Calculated properties

formula  symmetry  system  theory  remark  result
Hf2TiPd4As4  P1  -  MS0  -  calculated highest occupied to lowest unoccupied eigenvalue gap 0.000 eV
CuGePSe  R3m  -  hybrid DFT (HSE06)  -  calculated band-gap energy 0.00 eV
Ti6CuAl  P-6m2  neutral Ti self-interstitial, 24-atom cell  DFT (r2SCAN)  -  largest displacement of a host atom 0.746 Å
MgHfZrAg  P4mm  -  DFT (PBEsol)  -  θD from elastic constants 269.3 K
CsSrCaO6I  R3  -  DFT (r2SCAN)  -  bulk modulus 72 GPa
Mg3Pt2Au  P4/mmm  neutral Au vacancy defect, 54-atom cell  rMS-RPBEl  doubtful  average DOS within approximately ±0.4 eV of the Fermi level 0.250 states/eV per atom
NbSn2Se2S4  C2/m  -  HISS  doubtful: it includes the strain energy of another functional's geometry  formation energy referenced to the C2/m phases of NbSn2S6 and NbSn2Se6 10.18 meV/atom
La2Co3NiSi4  P-4m2  neutral Ni-on-Co antisite (site 1 of 3), 30-atom cell  DFT (r2SCAN)  -  average nearest-neighbor outward relaxation at the defect site 0.039 Å; largest displacement of a host atom 0.043 Å